First-principles data

| crystal | symmetry | method | mean atomic volume [A^3/atom] |
|---|---|---|---|
| HfZrTi6O16 | No. 1 | GFN1-xTB (tight binding) | 11 |